Q: What does r2SCAN meta-GGA give for NaAs in P21/c?
A: The shear elastic modulus is 16 GPa and the Young's modulus (Y) is 40 GPa.